{"formula": "Sn2In2Ba3", "sg": "Immm, No. 71", "xc": "r2SCAN, for its lowest face", "γs [J/m2]": 0.30, "work function [eV]": 1.85}